| Formula | Symmetry | Case | Method | Remark | Distance from the Si atom to its nearest neighbour, Ge (charge 0) [Å] |
|---|---|---|---|---|---|
| GeAsSe | Pnna | point defect $\mathrm{Si_{i}}$ | DD-RSH-CAM | the guest may have taken a host atom's site | 2.36 |